{"formula": "MgZn3O4(010)", "sg": "P21/m", "case": "6.0 Å thick", "xc": "rigid-ion Morse (force field)", "remark": "doubtful: the cell isn't fully relaxed", "surface energy [J/m2]": 1.94}
{"formula": "AgGaTe2(11-20)", "sg": "R3m", "case": "4.4 Å thick", "measured": "bulk AgGaTe2 (chalcopyrite, I-42d): band gap 1.32 eV (298 K, direct)", "xc": "r²SCAN+SOC", "theoretical band gap [eV]": 1.99}
{"formula": "Sc7Co2Se2", "sg": "Imm2", "case": "(010) surface, 20.7 Å film", "xc": "GGA-PBEsol", "surface energy [J/m2]": 1.91}
{"formula": "In3AsS3(010)", "sg": "Cm", "case": "8.1 Å thick", "xc": "rMS-RPBEl", "electron affinity [eV]": 4.10}